[PET-OMAD-S (machine-learned potential)] SrLaAgSe3 (C2/m, monoclinic), +1.5% biaxial strain in the (010) plane: strain energy = 2.214 meV atom⁻¹, mean biaxial stress (tension positive) = 0.867 GPa